Calculated properties

compound, symmetry, system, functional, remark, result, measured
TaPt5, C2/m, -, GGA-PBEsol, -, bulk elastic modulus 286 GPa, -
HgCd3S3Te, "R3m, rhombohedral", -, LDA, doubtful: it includes the strain energy of another functional's geometry, ΔEf -0.51 eV/atom, -
BaPb2Te3, "P-3m1, trigonal", biaxially strained by +0.5% in the (0001) plane, HSE, -, volume per atom 37.6 Å3/atom, -
Cr4CoNiB4, "Pmmm, orthorhombic", -, LDA, -, density of electronic states g(E) within roughly 0.2 eV on either side of the Fermi level 0.679 states/eV per atom, -
Ga2TeSe2, P1, -, HSE, -, calculated direct band gap 2.024 eV, -
RuBi4Br2, I4/m, +3% biaxial strain in the (110) plane, r2SCAN+D3(BJ), "doubtful: the cells may differ in a second way, such as a distortion that only some of them made, so their differences needn't come from the stated change", volume per atom 32.4 Å3/atom, -
Au3InBi, "P3m1, trigonal", biaxially strained by +1% in the (0001) plane, OFR2, -, density of electronic states g(E) within roughly 0.2 eV on either side of the Fermi level 0.335 states/eV per atom; mean in-plane stress σ∥ (positive = tensile) 1.103 GPa, -
zirconium monosulfide, "P4/nmm, tetragonal", biaxially strained by +1.5% in the (110) plane, LAK, -, calculated electronic band gap 0.00 eV, "unstrained ZrS (NaCl type, Fm-3m): band gap 0 eV (a metal, no gap)"
cadmium diarsenide, "I4122, tetragonal", -, LDA, doubtful: the gap is so narrow that the bands may be crossed or inverted, calculated direct band gap 0.774 eV, -
CuCd2GaS4, "I-42m, tetragonal", -, MACE-MPA-0 (machine-learned potential), -, volume per atom 22.6 Å3/atom, -
BaCuZn2, R3m, -, r²SCAN, -, volume per atom 23.5 Å3/atom, -
Pt2NiAl3, "R3m, rhombohedral", -, optB86b-vdW, -, density of electronic states g(E) within roughly 0.2 eV on either side of the Fermi level 0.474 states/eV per atom, -
CaZn2Sn2, "I4/mmm, tetragonal", -, GGA-PBEsol, -, volume per atom 23.2 Å3/atom, -
ScZr2NbC4, "P-1, triclinic", -, r²SCAN, -, ΔEf -0.92 eV/atom, -
TiVCr2N4, Pm, -, HSE, doubtful, largest atomic spin magnetic moment 2.723 Bohr magnetons, -
WFe2Ni5, I4/mmm, -, GGA-PBEsol, -, lowest Γ-point phonon frequency excluding acoustic modes (imaginary reported as negative) 89.50 cm^-1, -
Y3In5, Cmmm, -, GGA-PBEsol, -, bulk elastic modulus 63 GPa, -
niobium monoxide, "Pm-3m, cubic", shear strain of +2.25% between the [001] and [110] directions, OFR2, -, density of electronic states g(E) within roughly 0.2 eV on either side of the Fermi level 0.365 states/eV per atom; ΔE vs. the undeformed cell 2.195 meV per atom; σ_shear 2.588 GPa, -
HfNbCoGe2, "C2/m, monoclinic", biaxially strained by +1% in the (001) plane, GGA-PBEsol, -, density of electronic states g(E) within roughly 0.2 eV on either side of the Fermi level 0.575 states/eV per atom; ΔE vs. the undeformed cell 2.756 meV per atom; mean in-plane stress σ∥ (positive = tensile) 2.910 GPa, -
mu-Nb6Co7, -, -, PET-OMat-S (machine-learned potential), -, volume per atom 13.8 Å3/atom, -
Rb6H4ClF, "C2/m, monoclinic", -, r2SCAN+D3(BJ), doubtful, harmonic mean of the directional hole effective masses 3.003 m₀, -
Ag2CuAsS4, "C2, monoclinic", -, HSE, -, calculated electronic band gap 1.40 eV, -
fluorite americium dioxide, -, "+2.25% biaxial strain parallel to (001), zero out-of-plane strain", PBEsol+SOC, doubtful, density of electronic states g(E) within roughly 0.2 eV on either side of the Fermi level 1.101 states/eV per atom, -
AlGa3Sn4S4, "Pm, monoclinic", pressure: 4.5 GPa, HSE, -, calculated electronic band gap 0.00 eV, -
Ge6Si5C3, "Cm, monoclinic", pressure: 6 GPa, r²SCAN, -, volume per atom 15.9 Å3/atom, -
SbN9, R-3, -, r2SCAN+rVV10, -, effective mass of electrons 1.68 m₀, -
Cd2Zn4SSe5, "Cm, monoclinic", -, PET-MAD-S 1.6 (machine-learned potential), -, volume per atom 24.1 Å3/atom, -
CoNi4, "I4/m, tetragonal", -, r²SCAN, -, density of electronic states g(E) within roughly 0.2 eV on either side of the Fermi level 1.158 states/eV per atom; spin polarization around the Fermi energy -76.27 %; largest atomic spin magnetic moment 1.995 Bohr magnetons; M_orb for the most magnetic atomic species 0.076 Bohr magnetons, -
FeAuSb4, "P2/m, monoclinic", biaxially strained by +3% in the (001) plane, r²SCAN, -, density of electronic states g(E) within roughly 0.2 eV on either side of the Fermi level 0.577 states/eV per atom; ΔE vs. the undeformed cell 22.53 meV per atom; mean in-plane stress σ∥ (positive = tensile) 4.821 GPa, -
La2NiIn4Ge2, "I4/mmm, tetragonal", -, vdW-DF2, -, ΔEf -0.37 eV/atom, -
W3MoO12, I4mm, -, r²SCAN, -, unit-cell edge length a 7.511 Å; c-axis length 7.964 Å; volumetric mass density 6.206 g/cm3; distance from Mo to its farthest first-shell neighbor 1.895 Å, -
PbSiTeO6, P-6c2, -, r²SCAN, -, effective mass of electrons 0.47 m₀, -